{"formula": "MnFePdNiPt4", "sg": "Amm2, No. 38", "xc": "MACE-MPA-0 (machine-learned potential)", "volume per atom [A^3/atom]": 14.5}
{"formula": "hcp metallic silver(0001)", "sg": "P6_3/mmc, No. 194", "case": "11.8 Å film", "xc": "DFT (PBEsol)", "vacuum work function [eV]": 4.60, "experiment": "Ag (Fm-3m): work function 4.7 eV (clean surface)"}
{"formula": "Li5Mg(10-10)", "sg": "P-62m, No. 189", "case": "9.1 Å film", "xc": "DFT (PBE)", "density of states within about 0.2 eV of the Fermi energy [states/eV per atom]": 0.552}
{"formula": "Hf2ZrTiN4Br4", "sg": "Fmm2", "case": "sheet, 1 layer", "xc": "rev-vdW-DF2", "remark": "doubtful", "electron affinity [eV]": 5.19}